Computed values

bare W(110) surface, ordered monolayer of the carboxylic acid C3H6O2 (R-COOH → RCOO* + ½ H2, R = ethyl), coverage 4.72 molecules nm⁻², 1 per surface cell | r²SCAN+rVV10 on rev-vdW-DF2 geometries (remark: not checked against measurements) | reaction energy per molecule (from the uncoated surface and the gas, negative if favourable): -2.42 eV | work function of the uncoated surface: 5.02 eV
bare Cu(111), ordered monolayer of the phosphonic acid C12H27O3P (R-PO(OH)2 → RPO3H* + ½ H2, R = dodecyl), 4.55 molecules per nm², 1 per cell | BEEF-vdW on rev-vdW-DF2 geometries (remark: not checked against measurements) | reaction energy per molecule (from the uncoated surface and the gas, negative if favourable): -1.45 eV | work function of the uncoated surface: 4.98 eV
uncoated Cu2O(111) substrate, ordered monolayer of the carboxylic acid C13H10O2 (R-COOH → RCOO* + H*, R = biphenyl-4-yl, H* on a surface anion), coverage 4.84 molecules nm⁻², 3 per surface cell | BEEF-vdW on rev-vdW-DF2 geometries (remark: not checked against measurements; a non-stoichiometric surface may be more stable; not every molecule is bonded to the surface; protons moved, so the layer isn't quite the equation's product; includes a rearrangement of the surface) | reaction energy per molecule (from the uncoated surface and the gas, negative if favourable): -1.46 eV
unmodified HfO2(-111) in the monoclinic phase, ordered monolayer of the carboxylic acid C13H23F3O2 (R-COOH → RCOO* + H*, R = 12,12,12-trifluorododecyl, H* on a surface anion), coverage 4.58 molecules nm⁻², 2 per surface cell | optB88-vdW on rev-vdW-DF2 geometries (remark: not checked against measurements) | reaction energy per molecule (from the uncoated surface and the gas, negative if favourable): -3.30 eV
adsorbate-free α-Al2O3(0001), ordered monolayer of the phosphonic acid C2H7O3P (R-PO(OH)2 → RPO3H* + H*, R = ethyl, H* on a surface anion), coverage 2.56 molecules nm⁻², 1 per surface cell | rev-vdW-DF2 (remark: not checked against measurements; protons moved, so the layer isn't quite the equation's product; includes a rearrangement of the surface) | reaction energy per molecule (from the uncoated surface and the gas, negative if favourable): -4.54 eV | reaction energy per area (from the uncoated surface and the gas, negative if favourable): -11.6 eV/nm²
bare TiN(100), ordered monolayer of the phosphonic acid C12H11O3P (R-PO(OH)2 → RPO3H* + ½ H2, R = biphenyl-4-yl), 3.2 molecules per nm², 2 per cell | optB88-vdW on rev-vdW-DF2 geometries (remark: not checked against measurements) | reaction energy per molecule (from the uncoated surface and the gas, negative if favourable): -4.00 eV
bare Ru(0001) surface, ordered monolayer of the carboxylic acid C7H6O2 (R-COOH → RCOO* + ½ H2, R = phenyl), coverage 4.54 molecules nm⁻², 2 per surface cell | optB88-vdW on rev-vdW-DF2 geometries (remark: not checked against measurements) | reaction energy per molecule (from the uncoated surface and the gas, negative if favourable): -1.89 eV
bare Mo(110) surface, ordered monolayer of the phosphonic acid C6H7O3P (R-PO(OH)2 → RPO3* + H2, R = phenyl), coverage 4.77 molecules nm⁻², 2 per surface cell | optB88-vdW on rev-vdW-DF2 geometries (remark: not checked against measurements) | reaction energy per molecule (from the uncoated surface and the gas, negative if favourable): -3.52 eV
unmodified WO3(001) in the monoclinic phase, ordered monolayer of the carboxylic acid C13H10O2 (R-COOH → RCOO* + H*, R = biphenyl-4-yl, H* on a surface anion), coverage 3.69 molecules nm⁻², 2 per surface cell | r²SCAN+rVV10 on rev-vdW-DF2 geometries (remark: not checked against measurements; protons moved, so the layer isn't quite the equation's product) | reaction energy per molecule (from the uncoated surface and the gas, negative if favourable): -2.03 eV
bare rutile TiO2(110), ordered monolayer of the thiol C4H10S (R-SH → RS* + H*, R = butyl, H* on a surface anion), coverage 2.61 molecules nm⁻², 1 per surface cell | optB88-vdW on rev-vdW-DF2 geometries (remark: not checked against measurements; sensitive to the slab's thickness) | reaction energy per molecule (from the uncoated surface and the gas, negative if favourable): -1.30 eV
bare Au(111) surface, ordered monolayer of the phosphonic acid C12H27O3P (R-PO(OH)2 → RPO3H* + ½ H2, R = dodecyl), coverage 3.92 molecules nm⁻², 2 per surface cell | rev-vdW-DF2 (remark: not checked against measurements; without the herringbone reconstruction) | reaction energy per molecule (from the uncoated surface and the gas, negative if favourable): -1.32 eV | reaction energy per area (from the uncoated surface and the gas, negative if favourable): -5.2 eV/nm² | work function of the uncoated surface: 5.49 eV
α-cristobalite SiO2(101) surface with 4.9 single silanol groups per nm², ordered monolayer of the aminosilane C22H49NSi (O-H* + R-SiMe2(NMe2) → O-SiMe2R* + HNMe2, R = octadecyl), coverage 2.45 molecules nm⁻², 2 per surface cell | rev-vdW-DF2 (remark: not checked against measurements) | reaction energy per molecule (from the uncoated surface and the gas, negative if favourable): -2.05 eV | reaction energy per area (from the uncoated surface and the gas, negative if favourable): -5.0 eV/nm²